Simulation summary

| formula | symmetry | functional | result |
|---|---|---|---|
| TlSrF5 | C2/c, no. 15 | r²SCAN | shortest Tl–F distance 2.23 Å; shortest Sr–F distance 2.54 Å |
| KEuPd4 | F-43m | r²SCAN | K 3p electron count per atom (filled states) 5.9; band center ε_3p − EF of occupied K states -14.31 eV; Eu 5d electron count per atom (filled states) 1.6; band center ε_5d − EF of occupied Eu states -2.38 eV; Eu 4f electron count per atom (filled states) 6.9; band center ε_4f − EF of occupied Eu states -0.16 eV |
| SnF4 (stannic fluoride) | I41/amd, no. 141 | HSE | theoretical band gap Eg 5.7 eV |
| Hf4InAlN2 | P-6m2, no. 187 | r²SCAN | average volume of hafnium atoms by Bader partitioning 14.6 Å^3; average volume of indium atoms by Bader partitioning 25.3 Å^3; average volume of aluminum atoms by Bader partitioning 22.2 Å^3; average volume of nitrogen atoms by Bader partitioning 11.9 Å^3 |
| Cs2SnBr2Cl2 | I4/mmm, no. 139 | r²SCAN+rVV10 shifted to the HSE06 gap | refractive index for 589 nm light polarised normal to the c axis 2.62; index of refraction along c at a wavelength of 589 nm 2.00 |
| Mg2In3Ga | Pmm2, no. 25 | r²SCAN | In 5s electron count per atom (filled states) 1.3; band center ε_5s − EF of occupied In states -5.25 eV; In 5p electron count per atom (filled states) 2.3; band center ε_5p − EF of occupied In states -3.10 eV; Ga 4s electron count per atom (filled states) 1.4; band center ε_4s − EF of occupied Ga states -5.93 eV |
| Fr3Cu3Ta2S8 | C2, no. 5 | r²SCAN+rVV10 | E above hull 0.0 meV/atom; theoretical density 5.54 g/cm³; formation energy with SOC -1.143 eV atom⁻¹ |
| NaAgPuI6 | P312, no. 149 | r²SCAN+U | magnetic moment 0.0 Bohr magnetons per atom |
| Sc3ZnN | Pm-3m, no. 221 | r²SCAN | shortest Sc–N distance 2.19 Å; shortest Sc–Zn distance 3.10 Å |
| ZnZrF6 (zinc fluorozirconate) | R-3, no. 148 | r²SCAN | V/N 15 Å³ per atom |
| Zr3NbN | Pm-3m | r²SCAN | Zr 4d electron count per atom (filled states) 2.8; band center ε_4d − EF of occupied Zr states -1.93 eV; Nb 4d electron count per atom (filled states) 4.3; band center ε_4d − EF of occupied Nb states -1.25 eV; N 2p electron count per atom (filled states) 4.1; band center ε_2p − EF of occupied N states -4.68 eV |
| Sr2VWO6 | C2/m, no. 12 | r²SCAN+U | elastic stiffness constant C46 -13.6 GPa |
| Zn2AuTe3 | Cc, no. 9 | r²SCAN+rVV10 | average volume of zinc atoms by Bader partitioning 16.9 Å^3; average volume of gold atoms by Bader partitioning 28.1 Å^3; average volume of tellurium atoms by Bader partitioning 36.3 Å^3 |
| ZrTiV4 | I-4m2 | r²SCAN | V/N 16 Å³ per atom |
| YFeCo | Imma, no. 74 | r²SCAN | average volume of yttrium atoms by Bader partitioning 14.9 Å^3; average volume of iron atoms by Bader partitioning 16.4 Å^3; average volume of cobalt atoms by Bader partitioning 17.1 Å^3 |
| RbAg2Br4 | P42/mmc, no. 131 | r²SCAN+rVV10 | T_vis of a 10 nm film 92 %; width of the photon-energy range with hyperbolic dispersion 0.78 eV; mean imaginary dielectric constant ε₂ due to interband transitions at wavelengths of 800 to 2500 nm 0.01 |
| ScTiNi4 | F-43m | r²SCAN | V/N 13 Å³ per atom |
| SrCaTe4 | P4/nbm, no. 125 | r²SCAN+rVV10 | theoretical minimum direct energy gap 1.38 eV; theoretical Eg (with SOC) 0.35 eV |
| ScAgAu4 | C2/m | r²SCAN | density of states at the Fermi energy including spin-orbit interaction 0.41 per eV per atom |
| Zr4GeP | P4/mcc | r²SCAN | Zr 4d electron count per atom (filled states) 3.1; band center ε_4d − EF of occupied Zr states -1.77 eV; Ge 4s electron count per atom (filled states) 1.3; band center ε_4s − EF of occupied Ge states -9.09 eV; Ge 4p electron count per atom (filled states) 3.0; band center ε_4p − EF of occupied Ge states -3.10 eV |
| Bi2MgMnO6 | R3, no. 146 | r²SCAN+U | EFG Vzz (Mg) 0.53 ×10²¹ V/m²; Mg quadrupolar asymmetry parameter ηQ 0.00; magnitude of CQ(Mg) 2.56 MHz; Mg NQR frequency ν_NQR (highest line) 0.769 MHz; EFG Vzz (Mn) 0.51 ×10²¹ V/m²; Mn quadrupolar asymmetry parameter ηQ 0.01 |
| TiTaF | Cm, no. 8 | r²SCAN+rVV10 | reflectivity (450 nm) 50 %; reflectivity (550 nm) 46 %; reflectivity (633 nm) 45 %; reflectivity (650 nm) 46 % |
| YVPt2Sn2 | Pmn21, no. 31 | r²SCAN | EFG Vzz (Y) -2.12 ×10²¹ V/m²; Y quadrupolar asymmetry parameter ηQ 0.91; EFG Vzz (V) -1.70 ×10²¹ V/m²; V quadrupolar asymmetry parameter ηQ 0.38; magnitude of CQ(V) 2.14 MHz; V NQR frequency ν_NQR (highest line) 0.451 MHz |
| AgNbF6 | P-31c, no. 163 | r²SCAN | V/N 16 Å³ per atom |